Computed values

Mg4B6O13 (No. 217)
functional: r²SCAN
electronic permittivity by r2SCAN: 2.71

barium yttrium oxide Ba2Y2O5 (No. 12)
functional: r²SCAN
electronic permittivity by r2SCAN: 3.91

CaAsPO6 (No. 188)
functional: r²SCAN
electronic permittivity by r2SCAN: 3.21

MgAs2O6 (P-31m)
functional: r²SCAN
electronic permittivity by r2SCAN: 3.45

Mg2Sb3(BF4)4F9 (No. 143)
functional: r²SCAN
electronic permittivity by r2SCAN: 2.21

BeSeO4 (No. 20)
functional: r²SCAN
electronic permittivity by r2SCAN: 2.75

bismuth magnesium aluminum sulfide BiMgAlS4 (No. 126)
functional: r²SCAN
electronic permittivity by r2SCAN: 7.00

ordered Ge0.25Si0.75C (No. 121)
functional: r²SCAN
electronic permittivity by r2SCAN: 6.82

yttrium iron iridium arsenide YFe3IrAs12 (No. 148)
functional: r²SCAN
electronic permittivity by r2SCAN: 24.32

Cu2In2Se3S (No. 5)
functional: r²SCAN
electronic permittivity by r2SCAN: 11.84

Zn3AlPS3 (No. 38)
functional: r²SCAN
electronic permittivity by r2SCAN: 5.89

Cd2ZnGaSi2As5S (No. 1)
functional: r²SCAN
electronic permittivity by r2SCAN: 9.73